Computed values

We ran MACE-MPA-0 (machine-learned potential) on monoclinic W2PtNi in C2/m and found that its lowest optical phonon frequency at Γ (imaginary shown as negative) is 60.42 cm^-1. We ran MACE-MPA-0 (machine-learned potential) on Pb2ZnSSe2 in Cm and found that its lowest optical phonon frequency at Γ (imaginary shown as negative) is 33.41 cm^-1. We ran SevenNet-l3i5 (machine-learned potential) on L21 Ru2FeSi and found that its lowest optical phonon frequency at Γ (imaginary shown as negative) is 150.3 cm^-1. We ran PET-OMat-S (machine-learned potential) on orthorhombic TlInAsBr in Fmmm and found that its lowest optical phonon frequency at Γ (imaginary shown as negative) is 13.19 cm^-1. When ZnAl2 in I4/mmm (at 4 GPa) is calculated with DFT-PBE, the lowest optical phonon frequency at Γ (imaginary shown as negative) is 115.5 cm^-1. We ran rVV10 on trigonal Ge2Y2O5 in P-3m1 and found that its lowest optical phonon frequency at Γ (imaginary shown as negative) is -184.0 cm^-1. Experimentally, unstrained ZrSiO4 (phase not stated) has an electronic permittivity of 3.8 (from refractive index squared). Experimentally, unstrained ZrSiO4 (zircon, I41/amd) has a refractive index of 1.92 (visible light). We ran DFT-PBEsol on reidite (ZrSiO4) (under biaxial strain of -2% in the (100) plane) and found that its lowest optical phonon frequency at Γ (imaginary shown as negative) is 203.1 cm^-1, its direction-averaged optical dielectric constant is 4.586 and its directionally averaged long-wavelength refractive index is 2.141. We ran EAM (force field) on orthorhombic Ti3TaAl8 in Imm2 and found that its lowest optical phonon frequency at Γ (imaginary shown as negative) is 61.14 cm^-1. When tetragonal BaTe3 in P-421m is calculated with DFT (r2SCAN), the lowest optical phonon frequency at Γ (imaginary shown as negative) is 40.54 cm^-1. We ran PET-OMat-S (machine-learned potential) on trigonal Al2NP in P3m1 (under biaxial strain of +1% in the (0001) plane) and found that its lowest optical phonon frequency at Γ (imaginary shown as negative) is 146.4 cm^-1. We ran PBEsol+D3(BJ) on Ga2AlAs2Sb in I-4m2 and found that its lowest optical phonon frequency at Γ (imaginary shown as negative) is 54.85 cm^-1. When tetragonal TaRuCo2 in P4/mmm (+1.8% shear deformation between [110] and [001]) is calculated with DFT-PBE, the lowest optical phonon frequency at Γ (imaginary shown as negative) is 134.4 cm^-1.